Calculations on reacted SiHMe3 (split into C2H7Si (on N and Si) and CH3 (on Si)) on bare β-Si3N4(0001) (coverage 0.67 per nm²) with r2SCAN on r2SCAN+rVV10 geometries (remark: the surface is metastable, as it has a lower form; other products may be lower) yield a vacuum-level shift upon adsorption (vs. the adsorbate-free surface) of -0.79 eV.
Calculations on the fragmentation of adsorbed MoO2Br2 into adsorbed MoOBr2 and one oxygen adatom on the Si-terminated (112) face of tetragonal MoSi2 with silicon predeposited at an areal density of 16.9 atoms/nm² (surface cell area 1.24 nm²) with RPBE//rev-vdW-DF2 (remark: the surface itself rearranges; the layer rearranges into a lower form than its reference; the layer has a lower arrangement that the search missed; the barrier may be too high, as the path starts above the reactants' lowest state; counts from the reactant's rearranged layer; the top may be too high, as its layer is in a higher form than the reactant's) yield an E_TS − E_IS, with the adsorbed reactant as initial state of 0.68 eV.
Calculations on an O atom (bonded to 1 Ga and 2 Zn at 1.84 to 2.03 Å) in amorphous phase of In-Ga-Zn-O with 5:1:6 cation stoichiometry (quenched structure 7, no defects) with r2SCAN with semicore states (remark: such values missed their lab check; a learned potential made the glass) yield a ¹⁷O QCC (C_Q) of 2.45 MHz.
With PBE0-D3(BJ)//ωB97X-D3(BJ), we obtain for the gas-phase abstraction Pt(CH3)2(cod) + NH2 → Pt(CH2)(CH3)(cod) + NH3 (cod: 1,5-cyclooctadiene) (remark: the same calculation in ωB97M-V missed its lab check on activation energies) a 298 K activation enthalpy for the doublet channel measured from the separated-reactant asymptote of 2.8 kJ/mol.
Calculations on the vacancy–H complex (V_C–H_i) in 4H-silicon carbide (k-type C site, M = 1 μB (q = +2), M = 0 μB (q = +1), metastable structure at q = +2) with HISS (remark: one charge is never the lowest (negative U)) yield a ΔQ (+2/+1) of 2.90 amu^½ Å and a peak atomic displacement for the +2/+1 charge-state pair of 0.80 Å.
With transition-state theory on HSE06-D3(BJ)//r2SCAN+rVV10, we obtain for the reaction Y-O-H* + SiH(NMe2)3 → Y-O-SiH(NMe2)2* + HNMe2 (next cycle's ligand exchange; following O-H* + YCp3 → O-Y(C5H5)2* + CpH and then O-Y(C5H5)2* + H2O → O-Y(C5H5)(OH)* + CpH and then O-Y(C5H5)(OH)* + H2O → O-Y(OH)2* + CpH; the grafted Y is bonded to three O and one OH of the surface) on α-cristobalite SiO2(101) with 4.9 single silanols per nm² (1.63 nm² cell) (remark: r2SCAN+rVV10 missed its lab check on barriers; a barrierless path may exist; a higher saddle may lie on the way; a surface group had already gained or lost an atom, unlike in the equation; the reference surface relaxed to a lower form; the starting fragment isn't quite the equation's) a decadic logarithm of the unimolecular rate constant (s⁻¹) for reaction of the adsorbed complex at 100 °C of -3.6, a decadic logarithm of the unimolecular rate constant (s⁻¹) for reaction of the adsorbed complex at 200 °C of -0.4, a decadic logarithm of the unimolecular rate constant (s⁻¹) for reaction of the adsorbed complex at 300 °C of 1.6 and a decadic logarithm of the unimolecular rate constant (s⁻¹) for reaction of the adsorbed complex at 400 °C of 3.1.
With rev-vdW-DF2, we obtain for the reaction MoCp(CO)2(NO)* + O* → Mo(CO)2(NO)* + cyclo[CH(O)CHCHCHCH]* on Mo(110) precovered with 4.6 O per nm² (1.75 nm² cell) (remark: this method missed its lab check on clean surfaces' barriers; the clean surface's value is doubtful; only an estimate, as no saddle converged; the clean surface's cell may differ in width; further bonds break past the saddle) an E_TS(covered) − E_TS(clean), both relative to the gas phase of -0.01 eV.
Calculations on gaseous GeCl2(OMe) (name: dichloro(methoxo)germanium) with binary-encounter-Bethe (BEB) theory on G0W0 levels//ωB97X-D3(BJ) (remark: not checked against measurements) yield a k_ion (Maxwellian electrons, k_BT = 2 eV) of 2.9e-16 m³/s, a k_ion (Maxwellian electrons, k_BT = 3 eV) of 2.6e-15 m³/s, a k_ion (Maxwellian electrons, k_BT = 5 eV) of 1.9e-14 m³/s and a k_ion (Maxwellian electrons, k_BT = 10 eV) of 1e-13 m³/s.
With transition-state theory on r2SCAN+rVV10, we obtain for the reaction Hf-O + H2 → Hf-H + H-O of one molecule with one Hf-O bond in HfAl2O5 in non-crystalline form (attack at the Hf of one HfO7 unit, on a typical 2 Å bond whose leaving O is linked to 1 Al and 2 Hf at 103° and 121° to it) (remark: not checked against measurements; a learned potential made the glass; may be several orders of magnitude too high; the search is unsure in glasses with a metal; includes the molecule's move from another atom, where it may react more easily; the attacked bond doesn't fully break; no tunnelling or back reaction) a log₁₀ k (k in s⁻¹, from the reactant complex, 25 °C) of -11.0.
Calculations on the reaction WOCl4* → WCl4* + O* on Si-terminated tetragonal WSi2(112) precovered with 3.2 N(CH3)2 per nm² (surface cell area 1.24 nm²) with r2SCAN+rVV10//rev-vdW-DF2 (remark: the same calculation in rev-vdW-DF2 missed its lab check on clean surfaces' barriers; the barrier may be far too high, as the path may not begin at the reactant's lowest pose; the surface itself rearranges; the path may rise further; any barrier to entering the layer is left out; only an estimate, as no saddle converged) yield a transition-state energy referenced to the vapor-phase reactant of -0.95 eV.
Calculations on the reaction Pt(CH3)3(Cp)* → Pt(CH2)(CH3)2(Cp)* + H* on Pt(111) with harmonic transition-state theory on RPBE//rev-vdW-DF2 yield a reactive sticking coefficient at 300 °C (log10) of -14.0.
With r2SCAN, we obtain for Sn on Si's site next to interstitial C in diamond cubic Si (space group Fd-3m) (charge -1, Cs symmetry, local vibrational mode: the 3rd highest of 4 found about its light atoms, mostly of atoms other than the defect's C) (remark: the defect has a further local mode, which wasn't calculated; less sure, as it changed much in a smaller cell) a harm. freq. of 530 cm⁻¹.
With optB88-vdW//rev-vdW-DF2, we obtain for the reaction NH3* → NH2* + H* on Ru(10-15) precovered with 1.2 dmpd per nm² (1.69 nm² cell, dmpd: 2,4-dimethylpentadienyl) (remark: the same calculation in rev-vdW-DF2 missed its lab check on clean surfaces' barriers; the clean surface's cell may differ in width) an E_TS(covered) − E_TS(clean), both relative to the gas phase of 0.22 eV.
Calculations on the Ta–Y complex (Ta_Hf–Y_Hf) in baddeleyite-type hafnia (charge +1, spin 1/2, about C1 symmetry, nucleus: O with 1 Ta at 1.90 Å, 1 Hf at 2.18 Å and 1 Y at 2.21 Å, 2.88 Å from the atom with the most spin) with HSE06 yield a p-projected spin magnetization within the atom's PAW sphere of 0.016 electrons.
With r2SCAN+rVV10//rev-vdW-DF2, we obtain for SiH3CH3* on acac-precovered NiSi(111) (mixed Ni–Si termination, 1.9 acac ligands/nm²) (1.54 nm² cell, acac: acetylacetonate) (remark: a rough estimate, and no saddle; the path's top lies elsewhere) an energy required to push the molecule through the adsorbed layer, relative to the gas of 0.34 eV.
Calculations on the etch step F2(g) → 2 F (together on the site's own Si), with the surface's Ge-Si and Si-H parted, and Ge-H formed (the first reaction of F2 near the Si-Ge dimer bond of (*Ge)2(*GeH)SiH) on Si0.5Ge0.5(100)-(2×1), with one H on each dimer atom (near the site: one Ge atom starts bonded to H at 1.54, Si at 2.40, Si at 2.41, Si at 2.44 Å, 1.22 nm² cell) with HSE06-D3(BJ)//r2SCAN+rVV10 (remark: not checked against measurements; one random arrangement of the alloy; other bonds change too) yield a product energy with respect to the separated reactants of -7.15 eV.
With RPBE//r2SCAN+rVV10, we obtain for the etch step *AlBr + HBr(g) → *AlBr-Br + H (on 1 Br) (HBr splitting its H-Br bond; once the site has reacted with 1 HBr) on adsorbate-free amorphous Al2O3 (site Al initially bonded to O (1.71 Å), O (1.79 Å), O (1.82 Å) and Br (2.27 Å), 1.11 nm² cell) (remark: not checked against measurements; a lower path may exist; one patch of a glass that a learned potential made; other bonds change too; the product isn't quite the equation's) a reverse activation energy of 0.73 eV.
Calculations on the reaction Si2Cl6* → 2 SiCl3* on Ni-terminated δ-Ni2Si(100) (axes b < a < c) precovered with 13.4 Si per nm² (surface cell area 1.05 nm²) with harmonic transition-state theory on r2SCAN+rVV10//rev-vdW-DF2 (remark: the same calculation in rev-vdW-DF2 missed its lab check on clean surfaces' barriers; a lower path, on which other bonds change too, may exist; only an estimate, as no saddle converged) yield a log10 k_f(200 °C) in s⁻¹ of 2.9, a log10 k_f(300 °C) in s⁻¹ of 4.6, a log10 k_f(400 °C) in s⁻¹ of 5.8 and a reactive sticking coefficient at 300 °C (log10) of -7.5.
With r2SCAN+rVV10, we obtain for an isolated Hf adatom on Cu(111) a shortest interatomic distance to Cu at the equilibrium adsorption site (lowest in energy) of 2.41 Å, a h_ad at the global-minimum site (zero at the clean surface's outermost atom) of 1.84 Å, a Bader charge in the ground-state adsorption site of 1.09 e and an adatom spin moment magnitude (Hirshfeld) at the preferred adsorption site of 0.49 μ_B.
With transition-state theory on r2SCAN+rVV10, we obtain for the etch step *OH + *OH → *O + H2O(g) (H2O forming from OH and a neighbouring OH; once the site has reacted with 2 HF) on clean bixbyite In2O3(111) surface (1.78 nm² surface cell) (remark: not checked against measurements; the initial surface may have a lower form; the products lie above the transition state) a base-10 logarithm of the rate constant k (s⁻¹) for crossing the activation barrier at 25 °C of -11.4, a base-10 logarithm of the rate constant k (s⁻¹) for crossing the activation barrier at 250 °C of -0.9 and a base-10 logarithm of the rate constant k (s⁻¹) for crossing the activation barrier at 600 °C of 4.6.
With optB86b-vdW, we obtain for an antiparallel bilayer of Bi2Se3 sliding from AbCaB CbAcB to AbCaB AcBaC stacking (sites lettered from the bottom, anions in capitals) (remark: not checked against measurements; sensitive to the choice of valence shells) an energy per unit area required to separate the layers of 21.89 meV/Å^2, an E_barrier for interlayer sliding of 29.01 meV per unit cell, a sliding energy barrier per unit area of 1.963 meV/Å^2 and an interlayer shear strength of 420 MPa.
With r2SCAN, we obtain for an In atom (bonded to 4 O; to 5 O without the defect; 2.62 Å from the defect) at an O vacancy holding two H (charge +2; as one H on metal and a hydroxyl; the missing O was bonded to 1 In and 2 Ga; nearest metals Ga at 1.8 Å, In at 2.2 Å, Ga at 2.5 Å, Ga at 3.4 Å and Ga at 3.8 Å) in amorphous phase of In-Ga-Zn-O with 2:3:1 cation stoichiometry (remark: such values missed their lab check, which had only other elements; a learned potential made the glass) a ¹¹⁵In NQCC (C_Q) of 440 MHz and an asymmetry parameter η of the electric field gradient tensor of 0.73.
With CCSD(T)//ωB97X-D3(BJ), we obtain for the gas-phase dissociative electron attachment e⁻ + SbMe2(NHtBu) → SbMe(NHtBu)⁻ + CH3 (remark: not checked against measurements) a thermochemical threshold at 0 K of 1.45 eV.
With PBEsol on rescaled r2SCAN geometries, we obtain for an isolated [110] nanowire with a diameter of 1.28 nm, made of tetragonal Al3Hf (space group I4/mmm) (D022, Al31Hf11 per repeat unit, i.e. 42 atoms) (remark: this method missed its lab check on elements' work functions) a work function Φ of 4.01 eV.
Calculations on a kink in the {100}-microfaceted close-packed step (A step) on the (111) surface of cubic iridium (space group Fm-3m) (unreconstructed vicinal (15 13 23) surface, kink spacing 12.2 Å, terrace width 8.9 Å, Ir atom with coordination number 11 (cutoff 3.25 Å)) with PBEsol yield an outward relaxation perpendicular to the vicinal surface relative to the bulk-terminated position of 0.06 Å, a mean bond-length relaxation (d − d_bulk)/d_bulk of -0.2 % and an occupied d-band center relative to the Fermi level of -3.60 eV.
Calculations on Y replacing Al (Y_Al) in cubic nickel monoaluminide (space group Pm-3m) with RPBE on r2SCAN geometries (remark: not checked against measurements) yield an Y impurity formation energy, referenced to bulk Y and bulk Al of 1.89 eV.
With r2SCAN, we obtain for SnO2 (tetragonal, P42/mnm) with 4.17% Mn occupancy of the Sn site (1.1×10²¹ cm⁻³) (neutral dopants in a periodic supercell, undoped r2SCAN lattice parameters, without SOC) (remark: not checked against measurements) a mean position of the majority-spin Mn d level within the valence band, referenced to E_v of -0.39 eV, a bottom of the majority-spin Mn d level in the valence band (above the valence band edge) of -0.51 eV, a majority-spin Mn d level top in the VB, measured from the VBM of -0.33 eV, a filling of the valence-band majority-spin Mn d level of 100 % and a share on Mn of the majority-spin Mn d level in the valence band of 28 %.
With ωB97M-V/SMD//B3LYP-D4, we obtain for the intermediate in the aqueous cleavage of the Si-H bond of Si(OH)3-H by F⁻ with NH4⁺ (3 further explicit waters, etchant at 1 mol/L, its parts already together, associative path; at this point: adduct) a bond order (Wiberg) of the Si–H linkage to the departing fragment of 0.81, an intrinsic atomic orbital partial charge on the central silicon atom of 1.68 e, a partial charge on the leaving hydrogen from intrinsic atomic orbital analysis of -0.27 e and a Si-F WBO (newly formed bond) of 0.45.
Calculations on an O atom (bonded to 3 In and 1 Ga; 2.65 Å from the defect) at an O vacancy holding one H (charge -1; as H on metal; the missing O was bonded to 2 Ga; nearest metals Ga at 1.9 Å, Ga at 2.3 Å, Zn at 2.6 Å, Ga at 2.9 Å and Zn at 3.0 Å) in amorphous phase of In-Ga-Zn-O with 1:4:1 cation stoichiometry with r2SCAN (remark: not checked against measurements; a learned potential made the glass; metals trap two of the electrons, and in HSE06 such forms are almost never as stable as charge +1; without the cell's charged background, about 0.2 eV higher per unit of positive charge; with the core hole its sign may differ) yield an initial-state O 1s core-level shift (CLS) from the mean O binding energy in the defect-free film of -0.06 eV and an initial-state O 1s core-level binding energy shift relative to the same atom in the defect-free structure of 0.01 eV.
Calculations on an O atom (bonded to 1 In, 1 Ga and 2 Zn; 2.82 Å from the defect) at an O vacancy (charge +2; the missing O was bonded to 1 In, 1 Ga and 2 Zn; nearest metals Ga at 2.3 Å, Zn at 2.3 Å, Zn at 2.5 Å, In at 2.6 Å and Zn at 3.1 Å) in amorphous phase of In-Ga-Zn-O with 3:2:1 cation stoichiometry with r2SCAN (remark: not checked against measurements; a learned potential made the glass; without the cell's charged background, about 0.2 eV higher per unit of positive charge; with the core hole its sign may differ) yield an initial-state O 1s core-level shift (CLS) from the mean O binding energy in the defect-free film of 0.57 eV and an initial-state O 1s core-level binding energy shift relative to the same atom in the defect-free structure of 0.36 eV.
With HSE06, we obtain for the Al–Y complex (Al_Si–Y_Zr) in zircon (ZrSiO4) (charge -1, spin 1/2, about Cs symmetry, nucleus: Zr with 8 O at 2.11 to 2.28 Å, 2.28 Å from the atom with the most spin) (remark: the isotropic part is numerically unsure by about 3 MHz; the isotropic part lacks core polarization) an A(⁹¹Zr) principal value (smallest in magnitude) of 7.19 MHz, a ⁹¹Zr principal hyperfine coupling constant of intermediate magnitude of 7.74 MHz and a zirconium-91 principal hyperfine coupling (largest in magnitude) of 8.66 MHz.
With ωB97X-D3(BJ), we obtain for the pre-reaction complex of the gas-phase ligand exchange NbH3F2 + BH3 → NbH4F + BH2F (multiplicity = 1) a bond order (Mayer) of the shorter extra hydrogen–boron bond joining the two reactants of 0.68, a H···B separation in the longer of the additional bonds joining the reactants of 1.27 Å, a MBO(H–B) for the longer additional inter-reactant bond of 0.65 and a Hirshfeld fragment charge (first reactant) of 0.19 e.